{"compound": "Ge3Se7", "space_group": "Cc", "method": "r²SCAN+rVV10", "formation energy from the elements [eV/atom]": -0.2}
{"compound": "Pd2PtCuHg2", "space_group": "P4mm, No. 99", "system": "(102) slab", "method": "DFT (r2SCAN)", "E_surf [J/m2]": 1.2}